DFT results

GW (G₀W₀@HSE06) predicts that AgCuMgSnTe4 (I-4, No. 82) has a calculated direct gap Eg,dir of 0.891 eV.